DFT results

| formula | space group | case | method | remark | result |
|---|---|---|---|---|---|
| 4H-SiC | P63mc | Ta on Si's site, in its lowest form at each charge | HSE06 | not checked against measurements | change in formation energy at a hydrostatic volume change of -1.5% (charge -1, Fermi level at the valence band top) 202 meV; change in formation energy at a hydrostatic volume change of +1.5% (charge -1, Fermi level at the valence band top) -197 meV; change in formation energy at +2% biaxial strain in the (001) plane (charge -1, Fermi level at the valence band top) -762 meV; change in formation energy at +1% strain under uniaxial stress along [100] in the most favourable orientation (charge -1, Fermi level at the valence band top) -173 meV |
| silicon (Si) | - | Cl interstitial defect paired with substitutional C, in its lowest form at each charge | HSE06 | - | change in formation energy at a hydrostatic volume change of -1.5% (charge +1, Fermi level at the valence band top) -44 meV; change in formation energy at a hydrostatic volume change of +1.5% (charge +1, Fermi level at the valence band top) 39 meV; change in formation energy at -2% biaxial strain in the (001) plane in the most favourable orientation (charge +1, Fermi level at the valence band top) -15 meV; change in formation energy at +2% biaxial strain in the (001) plane in the most favourable orientation (charge +1, Fermi level at the valence band top) 192 meV; change in formation energy at -1% strain under uniaxial stress along [110] in the most favourable orientation (charge +1, Fermi level at the valence band top) -28 meV; change in formation energy at +1% strain under uniaxial stress along [110] in the most favourable orientation (charge +1, Fermi level at the valence band top) -32 meV |
| monoclinic HfO2 | P21/c | Mn on Hf's site, in its lowest form at each charge | HSE06 | the supercell may bias an open shell's anisotropy; not checked against measurements | change in formation energy at a hydrostatic volume change of -1.5% (charge -2, Fermi level at the valence band top) 97 meV; change in formation energy at a hydrostatic volume change of +1.5% (charge -2, Fermi level at the valence band top) -75 meV; change in formation energy at -2% biaxial strain in the (001) plane (charge -2, Fermi level at the valence band top) 282 meV; change in formation energy at +2% biaxial strain in the (001) plane (charge -2, Fermi level at the valence band top) -233 meV; change in formation energy at -1% strain under uniaxial stress along [100] (charge -2, Fermi level at the valence band top) 98 meV; change in formation energy at +1% strain under uniaxial stress along [100] (charge -2, Fermi level at the valence band top) -100 meV |